First-principles data

Crystal; Space group; Case; Theory; Remark; Result
Ba₂Sc₂O₅; Ima2; -; DFT-HSE06; -; computed min. direct gap 4.21 eV
Zn2CrN3; Cmc21; (100) surface; DFT-r2SCAN; -; work function Φ 4.5 eV
Mg2AsN3; Cmc21; -; DFT-r2SCAN; -; ΔHf -0.7 eV atom⁻¹
SmMn7O12; Im-3; -; DFT-r2SCAN; 4f moments left out; magnetization M 1.4 Bohr magnetons per atom
Y2MnFeO6; P21/c; -; DFT-r2SCAN; the magnetic order is undecided; "max. atomic moment 3.76 μ_B; saturation magnetic polarisation Js 0.10 T; energy advantage of parallel spin alignment over the best alternative arrangement -134 meV per magnetic atom"
PtAg3; Pm-3m; -; the RPA on the volume (on r2SCAN's orbitals); -; RPA equilibrium volume 16.41 Å³ per atom
Lu₃MgCo₂; P4/mmm; -; DFT-r2SCAN; -; average volume per atom 21 Å³ per atom
SrY₂F₈; C2/m; -; DFT-r2SCAN; -; ΔHf -4.4 eV atom⁻¹
InTeS; P2₁/c; -; r2SCAN+rVV10; -; bulk modulus K 37 GPa
SrRhZn₃; P4/nmm; (201)-oriented surface; DFT-r2SCAN; -; E_surf 0.9 J/m2
Pd₁₅PtCd₄; P4/mmm; -; DFT-r2SCAN; -; average volume per atom 16 Å³ per atom
C₂₀H₁₉O₄NS; P1; -; r2SCAN+D4; -; "shear modulus 5 GPa; Young modulus 12 GPa"
La₂InGa₂; P4/mbm; -; DFT-r2SCAN; -; "crystallographic density Dx 6.66 g/cc; energy relative to competing phases 42 meV/atom; cohesive energy 3.90 eV atom⁻¹; electronic density of states at the Fermi level N(EF) 0.70 per eV per atom"
Ag₄CdGe₂S₇; Cc; -; DFT-HSE06; -; computed bandgap energy 1.9 eV
FeSeO4; Cmcm; -; DFT-HSE06; -; magnetization M 0.0 Bohr magnetons per atom
Ba₃CrO₆; Cmc2₁; -; r2SCAN+U; -; "crystallographic density Dx 4.61 g/cc; energy relative to competing phases 19 meV/atom"
CuGe₂As₃; Cc; -; DFT-r2SCAN; -; average volume per atom 22 Å³ per atom
ordered Ba₀.₅Ca₀.₅Zr₄P₆O₂₄; P1̄; -; r2SCAN+rVV10; -; magnetization M 0.0 Bohr magnetons per atom
SrPdIn₃; I4mm; -; DFT-r2SCAN; -; bulk modulus K 57 GPa
NbMoO₄; Cmmm; -; PBEsol+DMFT at 600 K, paramagnetic; -; "largest DMFT instantaneous on-site magnetic moment (z component) 2.84 μ_B; maximum persistent local magnetic moment along one axis in the paramagnetic state (DMFT) 2.64 μ_B; DMFT-calculated electronic gap of the paramagnet 0.5 eV"
Pt₇InSi₂; I4/mmm; -; DFT-r2SCAN; -; "crystallographic density Dx 16.21 g/cc; energy relative to competing phases -10 meV/atom; cohesive energy 5.81 eV atom⁻¹; electronic density of states at the Fermi level N(EF) 0.28 per eV per atom"
Ra3Bi2O6; I4/mmm; -; HSE06, with r2SCAN's spin-orbit correction; -; computed band gap Eg in the photovoltaic cell 1.20 eV
Sb₂(SO₃)₂(SO₄); C2/c; -; DFT-HSE06; -; magnetization M 0.0 Bohr magnetons per atom
SrP; P-62m; -; DFT-r2SCAN; -; ΔHf -1.3 eV atom⁻¹